Crystal	Symmetry	Functional	Volume [Å³ per atom]
tetragonal Mn7GaN2	P4/mmm	r²SCAN	12.5